Calculated properties

Crystal  Symmetry  System  Theory  Remark  Result
adsorbed layer of H atoms on Ru(10-11)  -  in-plane cell area 0.93 nm²  rev-vdW-DF2  -  work function (1.1 per nm²) 5.21 eV; mean Bader charge per adsorbate (1.1 per nm²) -0.26 e; work function (4.3 per nm²) 5.23 eV; mean Bader charge per adsorbate (4.3 per nm²) -0.26 e; work function (7.6 per nm²) 5.23 eV; mean Bader charge per adsorbate (7.6 per nm²) -0.24 e
initially bare Cu(100), after adsorbing 15.8 H per nm²  -  1.01 nm² cell  rev-vdW-DF2//r²SCAN+rVV10  a rebuilt layer, which a real surface needn't reach; r2SCAN+rVV10 missed its lab check on level shifts  work function 4.89 eV; change in work function from the unmodified surface 0.13 eV
CH3O-covered Si-terminated MnP-type RhSi(011) (cell setting b < a < c)  -  in-plane cell area 1.58 nm²  rev-vdW-DF2  the surface itself rearranges  work function (6.3 per nm²) 4.08 eV; mean Bader charge per adsorbate (6.3 per nm²) -0.79 e; work function (7.6 per nm²) 3.70 eV; mean Bader charge per adsorbate (7.6 per nm²) -0.79 e; work function (8.8 per nm²) 3.51 eV; mean Bader charge per adsorbate (8.8 per nm²) -0.79 e
IrAl  Pm-3m  freestanding NW (wire axis ∥ [110], D = 1.84 nm), 84 atoms per unit cell, composition Al42Ir42  RPBE on rescaled r²SCAN geometries  this method missed its lab check on elements' work functions  work function 4.33 eV
NiSi  Pnma  free-standing 0.51 nm thick (100) film, 8 atomic layers, both faces Si-terminated and cut 0.87 Å above the next Ni layer  PBEsol on rescaled r²SCAN geometries  this method missed its lab check on elements' work functions  work function 4.94 eV
TiAl  P4/mmm  freestanding NW (wire axis ∥ [001], D = 0.45 nm), indices of the four-atom cell, 4 atoms per repeat, as Al2Ti2  RPBE on rescaled r²SCAN geometries  this method missed its lab check on elements' work functions  work function 3.33 eV
an adlayer of CH on Mo(110)  -  1.12 nm² cell  rev-vdW-DF2  -  work function (14.3 per nm²) 4.21 eV; mean Bader charge per adsorbate (14.3 per nm²) -0.75 e
adlayer of dmap on Ni(111)  -  0.85 nm² cell, dmap: 1-dimethylamino-2-propoxide  rev-vdW-DF2  -  work function (4.7 per nm²) 3.22 eV; mean Bader charge per adsorbate (4.7 per nm²) -0.55 e
bare Rh(100) following oxygen adsorption, 10.5 × 10¹⁴ cm⁻² O added  -  surface area of 1.15 nm² per cell  rev-vdW-DF2//r²SCAN+rVV10  a rebuilt layer, which a real surface needn't reach; r2SCAN+rVV10 missed its lab check on level shifts  work function 6.28 eV; change in work function from the unmodified surface 0.91 eV
Ir  Fm-3m  freestanding NW (wire axis ∥ [110], D = 1.69 nm), 43 atoms per period  r2SCAN  this method missed its lab check on elements' work functions  work function 5.35 eV
MoP  P-6m2  unsupported 1.11-nm-thick nanosheet with (0001) faces, made, 7 atomic planes, Mo termination on each side, ordered N adsorption on the top surface at 5.5 atoms nm⁻²  RPBE on rescaled r²SCAN geometries  this method missed its lab check on elements' work functions  work function (mean of the top and bottom faces) 4.28 eV
adsorbed layer of nitrogen atoms on the Si termination of C49-TiSi2(021) (lattice constants a < c < b)  -  in-plane cell area 1.36 nm²  rev-vdW-DF2  the surface itself rearranges; at best metastable in rev-vdW-DF2; may be far too high, as forms that rebuild the surface were set aside  work function (16.2 per nm²) 5.22 eV; mean Bader charge per adsorbate (16.2 per nm²) -1.97 e
WSi2  I4/mmm  freestanding NW (wire axis ∥ [110], D = 1.26 nm), 42 atoms per unit cell, composition W14Si28  RPBE on rescaled r²SCAN geometries  this method missed its lab check on elements' work functions  work function 4.31 eV
CoSi2  Fm-3m  free-standing 0.61 nm thick (111) film, 6 atomic layers, both faces Si-terminated and cut 0.77 Å above the next Co layer, with 8.2 F atoms/nm² adsorbed in an ordered layer on the top face  PBEsol on rescaled r²SCAN geometries  this method missed its lab check on elements' work functions; may not be converged in k-points  work function (mean of the top and bottom faces) 5.52 eV
Mo3Si(110)-Si surface carrying an atomic Cl adlayer  -  in-plane cell area 1.35 nm²  rev-vdW-DF2  -  work function (5.9 per nm²) 5.25 eV; mean Bader charge per adsorbate (5.9 per nm²) -0.63 e; work function (7.4 per nm²) 5.65 eV; mean Bader charge per adsorbate (7.4 per nm²) -0.63 e; work function (8.9 per nm²) 5.84 eV; mean Bader charge per adsorbate (8.9 per nm²) -0.60 e
MoSi2  I4/mmm  freestanding NW (wire axis ∥ [100], D = 1.65 nm), 51 atoms per unit cell, composition Mo17Si34  RPBE on rescaled r²SCAN geometries  this method missed its lab check on elements' work functions  work function 4.39 eV
initially bare RuAl(110), after adsorbing 1.0 I per nm²  -  1.00 nm² cell  r²SCAN+rVV10  its electronic state is in doubt; r2SCAN+rVV10's magnetism here may be an artefact; this method missed its lab check on level shifts  work function 4.79 eV; change in work function from the unmodified surface -0.05 eV
clean Pt(111)  -  inhibitor layer of (dimethylamino)trimethylsilane (bound by SiMe3(NMe2) → SiC5H14N* + ½ H2), 1.67 nm² slab cell, inhibitor loading 0.6 molecules/nm²  r²SCAN+rVV10  -  work function 4.70 eV
one Sc atom on free-standing monolayer 1H-TaS2 with one Ta vacancy  -  where it lands, in a periodic sheet of 47 atoms  rev-vdW-DF2  -  work function (on the atom's side) 6.14 eV
adlayer of TaCp on N-terminated ε-TaN(10-11)  -  in-plane cell area 1.96 nm²  rev-vdW-DF2  -  work function (0.5 per nm²) 3.96 eV; mean Bader charge per adsorbate (0.5 per nm²) 0.75 e; work function (1.0 per nm²) 3.76 eV; mean Bader charge per adsorbate (1.0 per nm²) 0.72 e; work function (1.5 per nm²) 3.71 eV; mean Bader charge per adsorbate (1.5 per nm²) 0.70 e
atomic Pt adsorbed on Si-terminated PtSi(011) (axes b < a < c)  -  in-plane cell area 1.58 nm²  rev-vdW-DF2  the surface itself rearranges; at best metastable in rev-vdW-DF2; may be far too high, as forms that rebuild the surface were set aside  work function (12.7 per nm²) 5.60 eV; mean Bader charge per adsorbate (12.7 per nm²) -0.56 e
N,N'-dimethylacetamidinate on RhAl(110) with mixed Al–Rh termination  -  1.01 nm² cell, Me-amd: N,N'-dimethylacetamidinate  rev-vdW-DF2  -  work function (1.0 per nm²) 3.86 eV; mean Bader charge per adsorbate (1.0 per nm²) -0.65 e; work function (2.0 per nm²) 3.03 eV; mean Bader charge per adsorbate (2.0 per nm²) -0.76 e; work function (3.0 per nm²) 2.63 eV; mean Bader charge per adsorbate (3.0 per nm²) -0.84 e
bare W(110) following chlorine adsorption, 4.7 × 10¹⁴ cm⁻² Cl added  -  surface area of 0.85 nm² per cell  rev-vdW-DF2//r²SCAN+rVV10  r2SCAN+rVV10 missed its lab check on level shifts  work function 4.51 eV; change in work function from the unmodified surface -0.49 eV
layer of adsorbed CH3O on Si-terminated HfSi(210) (lattice parameters b < c < a)  -  in-plane cell area 1.07 nm²  rev-vdW-DF2  the surface itself rearranges; at best metastable in rev-vdW-DF2; may be far too high, as forms that rebuild the surface were set aside  work function (12.2 per nm²) 2.71 eV; mean Bader charge per adsorbate (12.2 per nm²) -0.71 e
Al3Sc  Pm-3m  free-standing 1.89 nm thick (111) film, 8 atomic layers, with 3.5 H atoms/nm² adsorbed in an ordered layer on the top face  r2SCAN  this method missed its lab check on elements' work functions  work function (mean of the top and bottom faces) 4.27 eV
initially bare (100) surface of TiN after replacing 1.4 N per nm² with 3 Cl each  -  surface area of 0.71 nm² per cell  r²SCAN+rVV10  -  work function 5.13 eV; change in work function from the unmodified surface 2.33 eV
an adlayer of atomic O on Mo/N-terminated β-Mo2N(001)  -  1.08 nm² cell  rev-vdW-DF2  -  work function (0.9 per nm²) 4.22 eV; mean Bader charge per adsorbate (0.9 per nm²) -1.05 e; work function (3.7 per nm²) 4.55 eV; mean Bader charge per adsorbate (3.7 per nm²) -1.06 e; work function (5.6 per nm²) 4.69 eV; mean Bader charge per adsorbate (5.6 per nm²) -1.07 e
pseudomorphic Cu film on Fe(110)  -  film thickness of 2 monolayers  r²SCAN+rVV10  -  work function 4.67 eV; shortest distance from the first layer to substrate Fe 2.49 Å; Bader charge per atom of the first layer -0.08 e; magnitude of the top layer's Hirshfeld spin moment per atom 0.00 μB; top layer's d-band centre relative to the Fermi level -2.55 eV